Relaxed structures from a DFT study of a Ge dangling bond (backed by three O) near the interface of GeO2 on Ge(110)

They can include metastable forms and reference structures, such as a clean host or a free molecule. Learned potentials proposed many of the starting structures, and made any amorphous part.

A reaction's end (Ge127H5O71, net moment 1 μB), relaxed in r2SCAN:
203
Lattice="11.3532 0 0 0 12.0419 0 -0.2367 0.3268 27.2834" pbc="T T T"
Ge 2.785 2.086 0.668
Ge 8.463 6.118 0.723
Ge 2.62 6.162 0.749
Ge 1.334 0.121 0.84
Ge 2.654 10.07 0.799
Ge 8.412 10.115 0.788
Ge 7.103 0.118 0.915
Ge 8.661 1.955 0.948
Ge 7.246 3.976 0.872
Ge 1.336 4.06 0.856
Ge 1.186 8.127 1.028
Ge 7.061 8.114 1.01
Ge 4.25 2.111 2.693
Ge 4.235 6.098 2.703
Ge 5.586 0.064 2.816
Ge 5.712 4.092 2.81
Ge 9.875 6.098 2.801
Ge 4.167 10.094 2.801
Ge 9.823 10.137 2.826
Ge -0.005 0.044 2.903
Ge 10.006 2.088 2.946
Ge 0 4.123 2.915
Ge 5.632 8.108 2.965
Ge 11.227 8.133 3.033
Ge 2.82 2.096 4.746
Ge 7.019 0.084 4.825
Ge 2.844 6.1 4.784
Ge 8.466 6.095 4.839
Ge 1.421 0.062 4.877
Ge 8.465 2.086 4.853
Ge 1.42 4.111 4.885
Ge 7.045 4.096 4.866
Ge 1.396 8.094 4.927
Ge 2.814 10.096 4.853
Ge 8.446 10.134 4.851
Ge 7.051 8.106 4.95
Ge 5.628 0.092 6.837
Ge 4.205 2.094 6.797
Ge 9.899 2.091 6.848
Ge 4.231 6.109 6.834
Ge 9.893 10.116 6.839
Ge -0.036 0.084 6.859
Ge -0.033 4.102 6.869
Ge 5.636 4.096 6.864
Ge 9.891 6.099 6.86
Ge -0.042 8.103 6.902
Ge 4.231 10.107 6.857
Ge 5.651 8.106 6.955
Ge 2.775 2.095 8.81
Ge 2.802 6.111 8.843
Ge 2.786 10.112 8.844
Ge 7.074 12.13 8.816
Ge 8.493 2.096 8.853
Ge 1.372 4.115 8.882
Ge 7.069 4.097 8.861
Ge 8.493 6.102 8.899
Ge 1.369 8.1 8.897
Ge 8.482 10.111 8.856
Ge 1.366 12.121 8.87
Ge 7.07 8.098 8.961
Ge 4.213 2.09 10.797
Ge 5.625 4.097 10.836
Ge 4.242 10.102 10.813
Ge 5.632 12.123 10.785
Ge 9.915 2.124 10.853
Ge -0.035 4.131 10.902
Ge 4.212 6.096 10.865
Ge -0.023 8.111 10.918
Ge 9.898 10.098 10.857
Ge -0.054 12.122 10.881
Ge 9.862 6.118 10.961
Ge 5.642 8.099 10.982
Ge 7.154 12.13 12.69
Ge 2.786 2.069 12.793
Ge 8.46 2.132 12.813
Ge 2.919 10.143 12.846
Ge 1.419 12.079 12.842
Ge 1.366 4.078 12.918
Ge 6.942 4.098 12.893
Ge 2.804 6.097 12.886
Ge 1.462 8.141 12.887
Ge 8.487 10.077 12.854
Ge 8.374 6.11 12.979
Ge 6.98 8.144 13.09
Ge 5.864 0.259 14.7
Ge 9.859 1.948 14.807
Ge 4.191 2.029 14.79
Ge -0.031 8.074 14.825
Ge 9.891 10.039 14.841
Ge -0.058 12.011 14.793
Ge 11.192 4.01 14.876
Ge 5.447 4.136 14.891
Ge 9.903 6.087 14.916
Ge 4.367 10.37 14.856
Ge 4.14 6.232 14.963
Ge 5.512 8.247 15.204
O 7.024 0.364 16.09
O 3.075 1.627 16.127
O 6.765 3.967 16.085
H 8.999 10.027 16.083
O 3.108 10.686 16.06
O 2.986 6.207 16.323
O 0.84 4.073 16.353
O 0.801 8.142 16.402
O 0.759 11.953 16.374
O 9.088 6.379 16.489
Ge 8.463 1.239 16.676
Ge 2.454 12.15 16.744
O 6.118 8.133 16.89
H 6.331 11.423 17.212
Ge 2.028 7.299 17.289
O 5.606 10.874 17.584
O 11.125 1.93 17.764
Ge 6.917 3.714 17.806
O 9.213 12.07 17.753
O 8.016 2.382 17.938
Ge 0.242 3.587 17.922
Ge 9.145 5.837 18.148
O 2.951 8.548 18.073
Ge 6.09 9.329 18.203
O 10.255 4.546 18.466
O 7.56 5.167 18.522
O 1.294 6.337 18.548
O 2.732 12.255 18.454
O 5.424 3.214 18.565
Ge 10.408 0.728 18.826
O 7.714 9.295 18.859
O 1.545 3.605 19.067
O 9.481 7.137 19.276
O 3.83 5.308 19.441
O 0.132 11.522 19.398
Ge 2.09 5.171 19.594
O 5.082 9.09 19.611
Ge 3.369 8.882 19.739
Ge 1.816 11.71 19.834
Ge 4.794 3.963 20.011
Ge 8.253 8.13 20.037
O 9.882 1.667 20.189
O 2.433 10.189 20.409
O 6.913 7.097 20.456
O 3.14 7.615 20.906
O 3.656 3.08 20.976
O 6.165 4.357 21.007
O 1.933 0.835 21.124
O 1.51 5.405 21.217
O 7.531 0.655 21.309
O 4.679 0.492 21.533
O 8.753 8.967 21.497
Ge 8.983 1.559 21.658
Ge 6.678 5.882 21.659
Ge 3.349 1.584 21.808
Ge 1.967 6.906 21.971
O 8.616 3.182 22.113
O 0.529 7.875 22.167
O 6.234 10.371 22.208
Ge 6.197 12.124 22.282
O 5.325 6.478 22.606
O 8.079 5.715 22.704
Ge 7.674 9.535 22.773
O 10.005 0.964 22.938
O -0.069 10.496 22.964
O 2.945 1.862 23.485
Ge 8.619 4.235 23.486
O 2.671 6.474 23.512
Ge 0.204 8.891 23.543
O 8.482 10.767 23.685
Ge 10.063 11.479 23.745
O 7.192 8.266 23.85
O 6.296 0.824 23.87
Ge 5.717 7.356 24.051
O 10.213 4.481 24.162
O 4.571 3.911 24.353
O 10.114 8.356 24.415
H 1.97 11.983 24.461
O 4.417 8.427 24.565
Ge 3.09 3.062 24.749
O 7.456 3.758 24.71
O 1.546 8.755 24.694
O 1.767 4.219 24.808
H 2.025 11.335 24.821
Ge 2.038 7.076 25.013
O 0.204 2.097 25.151
Ge 0.083 3.852 25.24
Ge 5.946 4.466 25.266
O 6.098 6.202 25.295
Ge 5.4 12.283 25.305
O 10.448 11.608 25.432
O 0.452 6.378 25.47
O 5.955 10.589 25.538
Ge 10.44 7.435 25.875
Ge 4.759 9.401 25.994
O 3.264 2.243 26.298
Ge 10.855 1.012 26.351
O 9.075 6.511 26.415
O 3.086 6.769 26.374
O 3.38 10.302 26.572
O 6.051 1.057 26.721
O 9.346 1.835 26.765
H 9.051 10.407 26.829
O 5.714 4.068 26.942
O -0.232 4.214 26.938
O 5.419 8.333 27.185
O 10.924 8.528 27.153

A reaction's end (Ge127H5O71, net moment 1 μB), relaxed in r2SCAN:
203
Lattice="11.3532 0 0 0 12.0419 0 -0.2367 0.3268 27.2834" pbc="T T T"
Ge 1.021 0.347 0.627
Ge 2.772 2.054 0.641
Ge 2.655 6.141 0.804
Ge 8.501 6.098 0.796
Ge 8.412 10.097 0.782
Ge 7.075 0.09 0.924
Ge 7.164 4.028 0.897
Ge 1.366 4.051 0.905
Ge 8.518 2.026 0.972
Ge 2.829 9.987 0.963
Ge 1.244 8.116 1.081
Ge 7.109 8.075 1.058
Ge 4.238 2.022 2.686
Ge 5.648 4.054 2.821
Ge 4.233 6.075 2.762
Ge 9.817 10.079 2.819
Ge 11.316 12.034 2.827
Ge 9.978 2.046 2.913
Ge 0.009 4.063 2.94
Ge 9.905 6.042 2.852
Ge 4.302 9.99 2.927
Ge 5.626 12.048 2.868
Ge 5.723 8.011 3.039
Ge 11.238 8.086 3.051
Ge 2.825 2.047 4.742
Ge 2.83 6.07 4.816
Ge 1.427 12.058 4.807
Ge 8.482 2.052 4.855
Ge 7.04 4.046 4.854
Ge 1.43 4.061 4.904
Ge 8.494 6.024 4.878
Ge 2.831 10.051 4.878
Ge 8.469 10.092 4.865
Ge 7.051 12.091 4.86
Ge 7.115 8.041 5.012
Ge 1.394 8.063 4.953
Ge 4.213 2.05 6.794
Ge 9.918 2.053 6.845
Ge 4.239 6.072 6.847
Ge 9.91 10.079 6.85
Ge -0.017 12.084 6.819
Ge -0.006 4.054 6.894
Ge 5.64 4.055 6.859
Ge 9.918 6.042 6.888
Ge -0.039 8.063 6.921
Ge 4.24 10.073 6.879
Ge 5.64 12.097 6.852
Ge 5.66 8.069 6.973
Ge 2.79 2.057 8.81
Ge 8.505 2.062 8.847
Ge 1.376 12.088 8.847
Ge 7.085 12.098 8.823
Ge 1.396 4.078 8.898
Ge 7.077 4.06 8.854
Ge 2.815 6.079 8.856
Ge 8.5 6.066 8.906
Ge 1.381 8.066 8.907
Ge 2.796 10.078 8.859
Ge 8.491 10.081 8.86
Ge 7.08 8.066 8.974
Ge 4.225 2.059 10.795
Ge 9.925 2.099 10.846
Ge 5.634 4.067 10.831
Ge 4.253 10.076 10.824
Ge 5.643 12.096 10.786
Ge -0.024 4.103 10.905
Ge 4.226 6.07 10.872
Ge -0.017 8.084 10.92
Ge 9.907 10.071 10.856
Ge -0.045 12.095 10.863
Ge 9.872 6.089 10.96
Ge 5.653 8.074 10.993
Ge 7.169 12.111 12.681
Ge 2.792 2.044 12.784
Ge 8.475 2.114 12.807
Ge 2.92 10.122 12.848
Ge 1.42 12.058 12.832
Ge 1.38 4.057 12.916
Ge 6.952 4.076 12.884
Ge 2.812 6.078 12.887
Ge 1.468 8.119 12.884
Ge 8.496 10.056 12.853
Ge 8.384 6.086 12.971
Ge 6.993 8.122 13.094
Ge 5.867 0.24 14.676
Ge 9.879 1.95 14.8
Ge 4.197 2.013 14.778
Ge -0.023 8.063 14.819
Ge 9.896 10.024 14.839
Ge 4.37 10.354 14.849
Ge -0.058 11.998 14.787
Ge 11.218 4.008 14.876
Ge 5.447 4.123 14.875
Ge 9.912 6.074 14.901
Ge 4.145 6.221 14.962
Ge 5.519 8.234 15.202
O 7.051 0.328 16.047
O 3.073 1.615 16.111
O 6.762 3.963 16.072
H 9.006 10.003 16.082
O 3.119 10.674 16.059
O 0.876 4.088 16.346
O 3.006 6.205 16.334
O 0.815 8.14 16.392
O 0.765 11.92 16.365
O 9.058 6.363 16.453
Ge 8.461 1.236 16.644
Ge 2.458 12.139 16.734
O 6.1 8.13 16.897
H 6.339 11.426 17.169
Ge 2.04 7.303 17.286
O 5.606 10.89 17.544
O 11.19 1.931 17.727
O 9.249 12.073 17.698
Ge 6.897 3.698 17.792
O 7.961 2.341 17.917
Ge 0.266 3.598 17.91
Ge 9.132 5.823 18.111
O 2.963 8.553 18.07
Ge 6.084 9.353 18.185
O 10.243 4.53 18.407
O 2.732 12.259 18.444
O 5.388 3.229 18.543
O 7.559 5.142 18.509
O 1.29 6.354 18.545
Ge 10.423 0.751 18.78
O 7.721 9.333 18.812
O 1.527 3.636 19.102
O 9.476 7.136 19.221
O 0.123 11.558 19.417
O 3.816 5.325 19.474
Ge 2.073 5.206 19.619
O 5.082 9.154 19.605
Ge 3.373 8.914 19.731
Ge 1.815 11.733 19.831
Ge 4.782 3.966 20.005
Ge 8.257 8.146 19.971
O 9.802 1.744 20.055
O 6.883 7.137 20.349
O 2.419 10.207 20.4
O 3.155 7.649 20.904
O 3.664 3.091 20.997
O 6.179 4.369 20.969
O 1.944 0.854 21.117
O 1.473 5.485 21.229
O 7.467 0.975 21.401
O 8.784 8.97 21.426
Ge 9.053 1.674 21.606
Ge 6.663 5.928 21.562
O 4.67 0.523 21.706
Ge 3.324 1.615 21.852
Ge 1.981 6.971 21.986
O 9.004 3.327 22.094
O 6.349 10.487 22.134
O 0.595 7.999 22.238
Ge 6.249 12.225 22.36
O 5.327 6.52 22.534
O 8.089 5.816 22.567
O 10.148 0.859 22.67
Ge 7.734 9.573 22.706
O 0.125 10.591 23.267
Ge 8.691 4.399 23.411
O 2.818 1.938 23.492
O 2.699 6.487 23.507
Ge 0.288 8.928 23.68
O 8.594 10.731 23.656
O 7.207 8.313 23.77
Ge 10.106 11.566 23.753
O 6.382 0.748 24.014
Ge 5.765 7.362 23.987
O 10.156 4.914 24.215
O 4.588 3.905 24.31
O 7.45 3.761 24.475
O 10.171 8.345 24.474
O 4.458 8.376 24.589
Ge 3.078 3.129 24.742
O 1.604 8.691 24.836
O -0.124 2.471 24.936
O 1.816 4.34 24.862
H 3.958 12.168 24.985
Ge 2.114 7.008 25.054
Ge 0.07 4.214 25.23
Ge 6.001 4.458 25.173
O 6.189 6.191 25.199
Ge 5.422 12.127 25.339
O 10.226 11.98 25.426
O 0.487 6.331 25.524
O 6.023 10.479 25.611
Ge 10.469 7.424 25.93
Ge 4.827 9.281 26.055
Ge 10.56 1.484 26.227
O 3.231 2.281 26.271
O 3.142 6.691 26.422
O 9.111 6.51 26.488
O 9.009 2.207 26.635
O 3.454 10.148 26.681
O 5.81 0.911 26.826
O 5.774 4.049 26.847
H 9.055 10.372 26.825
O -0.207 4.249 26.989
H 1.046 11.486 27.011
O 5.502 8.183 27.208
O 11.006 8.527 27.174

A reaction's end (Ge127H5O71, net moment 1 μB), relaxed in r2SCAN:
203
Lattice="11.3532 0 0 0 12.0419 0 -0.2367 0.3268 27.2834" pbc="T T T"
Ge 2.786 2.09 0.681
Ge 8.449 6.124 0.706
Ge 2.624 6.157 0.753
Ge 2.649 10.083 0.771
Ge 8.413 10.118 0.785
Ge 1.331 0.13 0.854
Ge 7.108 0.123 0.914
Ge 7.242 3.978 0.874
Ge 1.334 4.062 0.866
Ge 8.662 1.962 0.95
Ge 1.193 8.128 1.012
Ge 7.046 8.126 0.992
Ge 4.253 2.112 2.698
Ge 4.237 6.098 2.706
Ge 5.584 0.062 2.81
Ge 5.714 4.093 2.815
Ge 9.868 6.108 2.789
Ge 4.162 10.093 2.783
Ge 9.823 10.136 2.824
Ge -0.01 0.046 2.91
Ge 10.005 2.093 2.949
Ge -0.007 4.13 2.917
Ge 5.631 8.111 2.959
Ge 11.234 8.136 3.022
Ge 2.817 2.099 4.746
Ge 7.018 0.084 4.821
Ge 2.843 6.103 4.784
Ge 8.467 6.1 4.835
Ge 2.815 10.098 4.843
Ge 8.446 10.134 4.849
Ge 1.421 0.064 4.878
Ge 8.463 2.087 4.854
Ge 1.417 4.115 4.885
Ge 7.047 4.1 4.868
Ge 1.395 8.097 4.923
Ge 7.049 8.108 4.947
Ge 5.627 0.094 6.834
Ge 4.205 2.097 6.796
Ge 9.898 2.091 6.848
Ge 4.231 6.111 6.833
Ge 9.893 10.117 6.838
Ge -0.035 0.085 6.86
Ge -0.034 4.104 6.87
Ge 5.637 4.098 6.866
Ge 9.891 6.102 6.858
Ge -0.042 8.105 6.899
Ge 4.23 10.109 6.851
Ge 5.65 8.108 6.952
Ge 2.776 2.097 8.809
Ge 2.801 6.112 8.842
Ge 2.787 10.113 8.841
Ge 7.073 12.131 8.814
Ge 8.493 2.097 8.854
Ge 1.372 4.117 8.882
Ge 7.069 4.098 8.863
Ge 8.493 6.105 8.898
Ge 1.37 8.101 8.895
Ge 8.482 10.113 8.855
Ge 1.366 12.123 8.871
Ge 7.069 8.1 8.959
Ge 4.214 2.091 10.796
Ge 5.626 4.098 10.839
Ge 4.242 10.103 10.812
Ge 5.632 12.124 10.785
Ge 9.915 2.125 10.854
Ge -0.035 4.132 10.902
Ge 4.212 6.097 10.864
Ge -0.023 8.113 10.917
Ge 9.898 10.099 10.856
Ge -0.054 12.123 10.882
Ge 9.862 6.12 10.961
Ge 5.641 8.101 10.981
Ge 7.155 12.131 12.69
Ge 2.786 2.07 12.791
Ge 8.462 2.132 12.816
Ge 2.919 10.144 12.848
Ge 1.419 12.081 12.843
Ge 1.367 4.08 12.919
Ge 6.944 4.099 12.897
Ge 2.805 6.099 12.884
Ge 1.461 8.142 12.887
Ge 8.487 10.077 12.854
Ge 8.375 6.111 12.98
Ge 6.98 8.145 13.088
Ge 5.867 0.26 14.701
Ge 4.191 2.029 14.786
Ge 9.859 1.95 14.812
Ge -0.031 8.075 14.826
Ge 9.892 10.04 14.841
Ge -0.059 12.013 14.794
Ge 11.193 4.012 14.877
Ge 5.447 4.134 14.894
Ge 9.902 6.088 14.921
Ge 4.369 10.37 14.858
Ge 4.142 6.231 14.96
Ge 5.514 8.246 15.205
O 7.028 0.367 16.091
O 3.07 1.63 16.121
O 6.753 3.963 16.099
H 8.999 10.03 16.083
O 3.113 10.688 16.065
O 2.985 6.198 16.317
O 0.839 4.078 16.355
O 0.808 8.144 16.4
O 0.76 11.948 16.375
O 9.086 6.375 16.493
Ge 8.464 1.242 16.683
Ge 2.455 12.153 16.742
O 6.129 8.133 16.887
H 6.338 11.423 17.21
Ge 2.031 7.293 17.284
O 5.616 10.872 17.583
O 11.129 1.93 17.759
Ge 6.908 3.71 17.821
O 9.216 12.073 17.761
O 8.012 2.381 17.946
Ge 0.241 3.588 17.923
O 2.968 8.533 18.067
Ge 9.141 5.833 18.153
Ge 6.101 9.328 18.201
O 2.735 0.224 18.452
O 10.252 4.542 18.469
O 7.556 5.164 18.53
O 1.295 6.335 18.545
O 5.42 3.205 18.587
Ge 10.416 0.732 18.829
O 7.722 9.291 18.862
O 1.542 3.603 19.071
O 9.48 7.131 19.284
O 0.14 11.526 19.402
O 3.828 5.302 19.451
Ge 2.087 5.17 19.596
O 5.092 9.09 19.609
Ge 3.379 8.876 19.732
Ge 1.826 11.71 19.832
Ge 4.787 3.957 20.031
Ge 8.256 8.128 20.045
O 9.904 1.679 20.193
O 2.442 10.185 20.394
O 6.914 7.097 20.465
O 3.155 7.618 20.909
O 3.646 3.09 21.011
O 6.163 4.356 21.018
O 1.953 0.824 21.13
O 1.5 5.417 21.214
O 7.573 0.625 21.305
O 4.723 0.53 21.499
O 8.758 8.966 21.504
Ge 9.005 1.554 21.661
Ge 6.68 5.881 21.668
Ge 3.364 1.575 21.822
Ge 1.976 6.91 21.97
O 8.604 3.166 22.128
O 0.552 7.897 22.172
O 6.245 10.376 22.223
Ge 6.22 12.131 22.273
O 5.334 6.479 22.62
O 8.084 5.709 22.708
Ge 7.686 9.538 22.786
O 10.033 0.961 22.939
O -0.014 10.51 23.008
H 3.374 10.639 23.151
O 2.965 1.814 23.51
Ge 8.617 4.229 23.494
O 2.677 6.465 23.508
Ge 0.227 8.891 23.563
H 2.961 11.037 23.626
O 8.513 10.761 23.695
Ge 10.09 11.483 23.756
O 6.32 0.839 23.857
O 7.2 8.272 23.865
Ge 5.724 7.359 24.064
O 10.213 4.472 24.161
O 4.572 3.895 24.358
O 10.126 8.347 24.41
O 4.417 8.424 24.564
O 7.455 3.763 24.722
O 1.549 8.726 24.73
Ge 3.091 3.039 24.755
O 1.777 4.209 24.799
Ge 2.04 7.041 25.015
O 0.211 2.103 25.16
Ge 0.091 3.86 25.242
Ge 5.939 4.465 25.273
O 6.091 6.203 25.31
Ge 5.414 12.314 25.292
O 10.483 11.615 25.443
O 0.446 6.347 25.46
O 5.943 10.611 25.508
Ge 10.439 7.416 25.866
Ge 4.738 9.436 25.97
O 3.26 2.235 26.311
Ge 10.859 1.027 26.364
O 9.067 6.5 26.4
O 3.09 6.728 26.372
O 3.356 10.354 26.526
O 6.079 1.071 26.712
O 9.341 1.838 26.764
H 9.056 10.411 26.828
O 5.705 4.066 26.948
O -0.228 4.21 26.943
O 5.381 8.388 27.191
O 10.918 8.5 27.153

A reaction's end (Ge127H5O71, net moment 1 μB), relaxed in r2SCAN:
203
Lattice="11.3532 0 0 0 12.0419 0 -0.2367 0.3268 27.2834" pbc="T T T"
Ge 2.783 2.107 0.691
Ge 8.472 6.124 0.725
Ge 1.345 0.133 0.849
Ge 2.627 6.166 0.763
Ge 2.664 10.075 0.794
Ge 8.408 10.118 0.785
Ge 7.095 0.123 0.905
Ge 8.66 1.956 0.944
Ge 7.255 3.982 0.871
Ge 1.331 4.074 0.884
Ge 1.195 8.135 1.028
Ge 7.064 8.111 1.022
Ge 4.26 2.117 2.703
Ge 4.244 6.102 2.713
Ge 5.595 0.068 2.821
Ge 5.723 4.097 2.813
Ge 9.879 6.104 2.808
Ge 4.174 10.098 2.801
Ge 9.825 10.139 2.823
Ge 0 0.044 2.907
Ge 10.005 2.085 2.945
Ge -0.006 4.125 2.933
Ge 5.639 8.113 2.979
Ge 11.234 8.138 3.033
Ge 7.026 0.086 4.831
Ge 2.827 2.099 4.752
Ge 2.848 6.102 4.789
Ge 8.472 6.101 4.846
Ge 1.428 0.065 4.88
Ge 8.471 2.087 4.858
Ge 1.425 4.111 4.895
Ge 7.054 4.099 4.87
Ge 1.402 8.098 4.929
Ge 2.822 10.099 4.854
Ge 8.455 10.137 4.854
Ge 7.059 8.111 4.962
Ge 5.635 0.093 6.842
Ge 4.213 2.095 6.803
Ge 4.238 6.109 6.838
Ge 9.903 10.117 6.843
Ge -0.027 0.085 6.864
Ge 9.907 2.091 6.853
Ge -0.025 4.103 6.879
Ge 5.645 4.097 6.868
Ge 9.9 6.101 6.865
Ge -0.033 8.104 6.906
Ge 4.238 10.109 6.861
Ge 5.657 8.108 6.963
Ge 2.785 2.095 8.816
Ge 2.811 6.111 8.848
Ge 2.795 10.112 8.849
Ge 7.084 12.129 8.82
Ge 8.502 2.096 8.857
Ge 1.382 4.115 8.889
Ge 7.078 4.097 8.865
Ge 8.503 6.103 8.904
Ge 1.379 8.1 8.901
Ge 8.492 10.111 8.86
Ge 1.375 12.122 8.875
Ge 7.079 8.098 8.967
Ge 4.224 2.088 10.801
Ge 5.636 4.096 10.842
Ge 4.253 10.101 10.818
Ge 5.643 12.122 10.79
Ge 9.925 2.123 10.858
Ge -0.025 4.13 10.908
Ge 4.223 6.095 10.869
Ge -0.012 8.11 10.923
Ge 9.909 10.096 10.861
Ge -0.044 12.121 10.886
Ge 9.873 6.117 10.965
Ge 5.652 8.098 10.988
Ge 7.167 12.128 12.694
Ge 2.798 2.066 12.796
Ge 8.473 2.13 12.819
Ge 1.43 12.077 12.847
Ge 1.379 4.076 12.923
Ge 6.955 4.095 12.899
Ge 2.817 6.095 12.891
Ge 1.473 8.138 12.893
Ge 2.93 10.141 12.852
Ge 8.499 10.074 12.859
Ge 8.387 6.107 12.983
Ge 6.992 8.142 13.094
Ge 5.878 0.256 14.704
Ge 9.874 1.946 14.813
Ge 4.203 2.025 14.793
Ge -0.018 8.07 14.831
Ge 9.903 10.035 14.845
Ge -0.045 12.007 14.798
Ge 11.208 4.008 14.88
Ge 5.46 4.13 14.897
Ge 9.916 6.083 14.92
Ge 4.381 10.366 14.861
Ge 4.155 6.228 14.966
Ge 5.527 8.243 15.208
O 7.042 0.359 16.092
O 3.083 1.624 16.127
O 6.772 3.955 16.096
H 9.011 10.024 16.087
O 3.128 10.682 16.071
O 3 6.198 16.326
O 0.857 4.072 16.357
O 0.818 8.137 16.407
O 0.774 11.939 16.379
O 9.094 6.367 16.49
Ge 8.479 1.234 16.681
Ge 2.468 12.146 16.748
O 6.14 8.132 16.892
H 6.35 11.421 17.213
Ge 2.044 7.291 17.292
O 5.629 10.873 17.591
O 11.149 1.922 17.761
Ge 6.927 3.702 17.817
O 9.234 12.064 17.755
O 8.027 2.371 17.946
Ge 0.259 3.581 17.924
Ge 9.156 5.825 18.149
O 2.975 8.536 18.074
Ge 6.114 9.327 18.205
O 10.266 4.533 18.464
O 7.572 5.155 18.529
O 2.751 12.258 18.458
O 5.436 3.199 18.579
O 1.31 6.331 18.552
Ge 10.433 0.721 18.825
O 7.738 9.291 18.86
O 1.556 3.599 19.076
O 9.499 7.125 19.274
O 0.155 11.517 19.403
O 3.845 5.294 19.452
Ge 2.103 5.165 19.601
O 5.106 9.087 19.614
Ge 3.393 8.874 19.739
Ge 1.841 11.705 19.839
Ge 4.805 3.948 20.025
Ge 8.276 8.123 20.035
O 9.911 1.665 20.186
O 6.931 7.093 20.45
O 2.457 10.182 20.406
O 3.167 7.609 20.908
O 3.67 3.069 20.997
O 6.18 4.349 21.015
O 1.963 0.818 21.136
O 1.521 5.409 21.221
O 7.558 0.675 21.32
O 8.787 8.955 21.494
O 4.712 0.51 21.613
Ge 9.02 1.566 21.659
Ge 6.692 5.88 21.654
Ge 3.357 1.582 21.845
Ge 1.99 6.906 21.974
O 8.666 3.193 22.108
O 0.563 7.891 22.173
O 6.285 10.374 22.218
Ge 6.25 12.128 22.314
O 5.344 6.482 22.602
O 8.091 5.718 22.701
Ge 7.72 9.526 22.778
O 10.043 0.965 22.936
O 0.015 10.517 23
H 3.198 10.659 23.242
O 2.891 1.881 23.503
Ge 8.631 4.24 23.485
O 2.69 6.467 23.515
Ge 0.248 8.896 23.558
O 8.549 10.746 23.687
Ge 10.116 11.486 23.75
O 7.224 8.258 23.85
O 6.4 0.766 23.922
Ge 5.746 7.352 24.049
O 10.211 4.507 24.181
O 4.577 3.891 24.35
O 10.144 8.365 24.411
O 4.443 8.411 24.571
O 7.456 3.744 24.688
O 1.573 8.733 24.721
Ge 3.076 3.081 24.763
O 1.771 4.257 24.825
Ge 2.049 7.045 25.02
H 3.998 12.288 24.989
O 0.215 2.136 25.168
Ge 0.086 3.893 25.262
Ge 5.953 4.455 25.259
O 6.115 6.191 25.29
Ge 5.468 12.201 25.296
O 10.509 11.627 25.435
O 0.451 6.369 25.476
O 5.997 10.533 25.582
Ge 10.447 7.444 25.874
Ge 4.765 9.369 26.012
O 3.25 2.292 26.322
Ge 10.872 1.04 26.359
O 9.075 6.529 26.412
O 3.095 6.741 26.382
O 3.382 10.281 26.563
O 5.953 1.002 26.743
O 9.343 1.833 26.759
H 9.05 10.406 26.826
O 5.731 4.055 26.935
O 11.117 4.231 26.964
O 5.405 8.305 27.217
O 10.932 8.531 27.156
